DFT results

## Ge2Si2C (Cm, monoclinic), neutral C vacancy defect (site 1 of 2), 50-atom simulation cell
DFT (r2SCAN) results
density of states within about 0.4 eV of the Fermi level: 0.098 states/eV per atom